First-principles data

Compound & Space group & Theory & Temperature coefficient of resistance (TCR) at 300 K [% per K] & Electrical resistivity at 77 K [μΩ-cm] & Electrical resistivity ρ at 300 K of a 8 nm wire oriented along the most favourable of the three axes [μΩ-cm] & Current-weighted average electron MFP ⟨ℓ⟩ at 300 K [nm] & Transport relaxation time τ$_{tr}$ (Drude model, 300 K) [fs] & κ$_{e}$ (Wiedemann–Franz, 300 K) [W/m·K] \\
\hline
In$_{5}$RhY$_{3}$ & P-62m, no. 189 & r2SCAN meta-GGA & 0.35 & 5.0 & 54 & 11 & 19 & 27 \\